GGA-PBEsol predicts that AlB2-type NbB2 (P6/mmm, #191) (-1% uniaxial strain along [0001]) has an average transverse strain of 0.276 %.
r2SCAN meta-GGA predicts that hexagonal Pd2Si (-1.2% uniaxial strain along [1-100]) has an average transverse strain of 0.557 %.
GGA-PBEsol predicts that rhombohedral VLiO2 (R-3m, #166) (-3% uniaxial strain along [0001]) has an average transverse strain of 0.626 %.
GGA-PBEsol predicts that trigonal In2TlP3 (P3m1, #156) (+4.5% uniaxial strain along [1-100]) has an average transverse strain of -1.214 %.